Formula & Space group & Case & Method & Remark & Result \\
\hline
monoclinic Ba4Ge3O10 & C2/c, No. 15 & - & PBEsol & - & ΔEf -2.41 eV per atom \\
monoclinic RbHfAsS & P21/m, No. 11 & - & r2SCAN & - & average volume per atom 25.7 Å³ per atom \\
Nb2CoOsSn2 & I-42d & - & PBEsol & - & average volume per atom 18.5 Å³ per atom \\
BeB2N2 & R-3m & - & r2SCAN+rVV10 & - & average volume per atom 6.1 Å³ per atom \\
monoclinic CsZn4(BO3)3 & P2/c, No. 13 & - & r2SCAN & - & magnetic moment 0.00 μ_B/atom \\
tetragonal Cu3(BO3)2 & I-4, No. 82 & (101) surface plane & r2SCAN+U+rVV10 & may be polar & γ_surf 0.64 J/m2 \\
triclinic K2Sr14Ge3Te9 & P1, No. 1 & - & HSE06 & - & calculated minimum direct band gap 1.67 eV; calculated band gap including spin-orbit coupling 1.60 eV \\
tetragonal SmTc2Si2 & I4/mmm, No. 139 & - & r2SCAN & - & density 7.65 g/cm3; energy relative to competing phases 33 meV per atom; DOS at the Fermi level 0.87 per eV per atom \\